Simulation summary

crystal	space group	method	result
Y<sub>6</sub>Mg<sub>5</sub>Bi	#71	DFT-r2SCAN	bare Drude plasma energy 2.60 eV; lowest principal unscreened plasma frequency 2.13 eV; lowest plasmon frequency 11.83 eV; Q<sub>LSP</sub> (−ε′/ε″) at 633 nm 0.18; fraction of incident sunlight absorbed by an opaque specimen 44 %; visible transmittance T<sub>vis</sub> at a film thickness of 10 nm 26 %
TaFeB<sub>4</sub>	#191	DFT-r2SCAN	bare Drude plasma energy 2.68 eV; lowest plasmon frequency 23.06 eV; fraction of incident sunlight absorbed by an opaque specimen 45 %; visible transmittance T<sub>vis</sub> at a film thickness of 10 nm 20 %; mean ε2 over 800–2500 nm (interband only, no Drude term) 35